Within r2SCAN meta-GGA, BaCdO2 (space group Pnma) is found to have a bulk over shear modulus of 2.32, a longitudinal sound speed of 4.61 km/s, a transverse sound speed of 2.41 km/s, a mean sound speed of 2.70 km/s, a Debye temperature of 313 K and a minimum lattice thermal conductivity of 0.80 W/(m K).
Within r²SCAN shifted to the HSE06 gap+SOC, Li2SeI6 (space group R-3, rhombohedral) is found to have a refractive index at 589 nm (across c) of 4.24 and a refractive index at 589 nm (along c) of 4.09.
La3BiTe2 (space group Immm) was studied in r²SCAN+rVV10, where its reflectance (450 nm) equals 30 %, its reflectance (550 nm) equals 26 %, its reflectance (633 nm) equals 26 % and its reflectance (650 nm) equals 26 %.
Within r2SCAN meta-GGA, VAu3Al (space group P-1, triclinic) is found to have a formation energy of -0.26 eV per atom.
CaScIr (space group P4/nmm, tetragonal) was studied in r2SCAN meta-GGA, where its states at the Fermi level equals 0.33 per eV per atom.
Within r2SCAN meta-GGA, MnNi2 (space group Pnma, orthorhombic) is found to have a states at the Fermi level of 0.56 per eV per atom.
Within r²SCAN+rVV10, Tl3CeBr2Cl6 (space group P2/m, monoclinic) is found to have a hole mass (along b) of 1.6 m_e and a hole mass (along a) of 2.3 m_e.
antimony(III) fluoride (space group P212121, orthorhombic) was studied in r²SCAN+SOC, where its valence spin splitting equals 4 meV, its conduction spin splitting equals 43 meV and its conduction spin splitting coefficient α equals 0.20 eV Å.